Compound & Space group & Method & Result \\
\hline
Sc₂Ti₄O₉ & Cc, No. 9 & r2SCAN+U shifted to the HSE06 gap & refractive index at 589 nm (at 18° from c) 2.44; refractive index at 589 nm (at 17° from a) 2.53; refractive index at 589 nm (along b) 2.66 \\
Rb4Mg3VF12 & Im-3m & r2SCAN+U & electron density of states mass 0.30 m_e; effective density of conduction states at 300 K 4.1e+18 per cm³; distance to the next conduction band of its spin 0.41 eV; distance to the conduction bottom of the other spin 0.16 eV; hole density of states mass 44 m_e; effective density of valence states at 300 K 7.3e+21 per cm³ \\
Sr2BiGaO6 & P21/c & r2SCAN with spin–orbit coupling & valence spin splitting 0.00 meV; valence spin splitting coefficient α 0.00 eV Å; conduction spin splitting 0.00 meV; conduction spin splitting coefficient α 0.00 eV Å \\
calcite-type chromium orthoborate & - & r2SCAN+U & site moments (Cr) 2.49 μB \\
RbNa2Tl3Cl6 & C2/m & r2SCAN+rVV10 & formation energy -1.66 eV/atom \\
LiLaBiH & P4/nmm & r2SCAN & mean Bader basin volume (Li) 4.0 Å³; mean Bader basin volume (La) 23.1 Å³; mean Bader basin volume (Bi) 48.6 Å³; mean Bader basin volume (H) 8.7 Å³ \\
K₄SrCl₆ & R3̄c, No. 167 & r2SCAN+rVV10 & distance to the next valence band 0.00 eV \\
LaEuGa₃O₇ & Cmm2, No. 35 & r2SCAN & states at the Fermi level 0.21 per eV per atom \\
Y2Ir2Sn & C2/c & r2SCAN & mean Bader basin volume (Y) 15.5 Å³; mean Bader basin volume (Ir) 26.6 Å³; mean Bader basin volume (Sn) 23.8 Å³ \\
ScMgIr₂ & P4/mmm, No. 123 & r2SCAN & unscreened plasma energy of free electrons 6.91 eV; least unscreened plasma energy over polarisations 6.71 eV; lowest plasmon 14.46 eV; plasmonic quality −ε1/ε2 at 633 nm 0.41; sunlight absorbed by an opaque piece 37 %; daylight through a 10 nm film 30 % \\
C2H7N5O4 & P21/c & r2SCAN+rVV10 & electrons per atom (filled shells, C 2p) 2.1; band centre from the valence band top (filled shells, C 2p) -5.17 eV; electrons per atom (filled shells, H 1s) 0.5; band centre from the valence band top (filled shells, H 1s) -7.41 eV; electrons per atom (filled shells, O 2p) 4.5; band centre from the valence band top (filled shells, O 2p) -3.07 eV \\
K₂CaEuSb₂ & P4̄m2, No. 115 & r2SCAN+rVV10 & theoretical least direct gap 0.39 eV; theoretical band gap with spin-orbit coupling 0.12 eV \\